Calculated properties

Within r2SCAN+rVV10 with HSE06 band edges, Fm-3m SnF3(110) on I-42d CuGaSe2(101) is found to have a VBO (film − the substrate) of -2.20 eV and a CBO (film − the substrate) of 0.406 eV.
Within r2SCAN+rVV10 with HSE06 band edges, TiN(001) on Mg2SiO4(100) (olivine structure) is found to have an electron Schottky barrier of 2.08 eV.
Within r2SCAN meta-GGA, La dissolved in Cu at 700 K is found to have a grain-boundary segregation free energy ΔG_seg of -1.89 eV, a minimum segregation energy of -2.42 eV and a ΔV per solute atom of 22.4 Å^3.
Mg3Al deposited on a-HfO2 was studied in r2SCAN meta-GGA (remark: a learned potential made the glass), where its vacuum work function of the separated metal slab equals 3.54 eV.
the GaN/InxAl1−xN (x = 0.0625) heterojunction, pseudomorphic on In0.0625Ga0.9375N(0001) was studied in HSE06 + spin-orbit coupling (remark: this method failed a lab check: barrier for holes), where its VBO (first layer − the second layer) equals 0.451 eV.
Within DFT (PBEsol), Bi3 Ca4 Sb1 (space group P3m1) is found to have an atomic volume of 32.5 Å³ per atom.
Within r2SCAN+rVV10 with HSE06 band edges, P4/mmm FePt(001) on F-43m BeS(110) (remark: this method failed a lab check: a barrier's change between two metals on one substrate) is found to have an electron Schottky barrier of 1.49 eV and a hole Schottky barrier of 2.59 eV.
Within r2SCAN+rVV10 with HSE06 band edges, Fm-3m BaF2(110) grown on F-43m SiC(110) is found to have a VBO (film − the substrate) of -3.73 eV and a CBO (film − the substrate) of 2.88 eV.
Within r2SCAN+rVV10 with HSE06 band edges, Fm-3m NaI(100) grown on I4/mmm Ca4Bi2O(001) is found to have a VBO (film − the substrate) of -2.92 eV and a CBO (film − the substrate) of 0.628 eV.
Within r2SCAN+rVV10, monolayer ZrS3 on Pt(111) is found to have an unrelaxed W_sep of 1.07 J/m2, a sheet-to-surface distance of 2.42 Å, a work function Φ of the contact of 5.85 eV and a vacuum level (VL) shift due to the added sheet of -1.01 eV.
Within r2SCAN+rVV10, P42/mnm RuO2(110) on I4/mmm ZrAl3(001) is found to have a work of separation per unit area of 3.66 J/m2, a closest atomic contact across the interface of 1.77 Å and a contact potential difference V_CPD of 1.24 eV.
Within r2SCAN+rVV10, Fm-3m Li2O(111) on P63/mmc WS2(0001) is found to have a work of separation per unit area of 0.409 J/m2, a closest atomic contact across the interface of 2.60 Å and an interface dipole Δ of -0.505 eV.
Within r2SCAN meta-GGA, the (101) face of Mg1 Pd2 (space group I4/mmm) is found to have a work function of 4.28 eV.
Within r2SCAN+rVV10, monolayer WSSe stacked on monolayer PdSe2 is found to have a binding energy per unit area of 16.0 meV Å⁻², a separation between the two sheets of 3.39 Å and an interface dipole Δ of -0.0665 eV.
Cmcm Sr2Ta2O7(010) contacted by Fm-3m Au(110) was studied in r2SCAN+rVV10 with HSE06 band edges (remark: this method failed a lab check: a barrier's change between two metals on one substrate), where its electron Schottky barrier equals 1.26 eV and its hole Schottky barrier equals 3.09 eV.
Within r2SCAN+rVV10, Fm-3m CaS(100) on R3m InSe(0001) is found to have a work of separation per unit area of 0.268 J/m2, a closest atomic contact across the interface of 3.40 Å and an interface dipole Δ of -0.182 eV.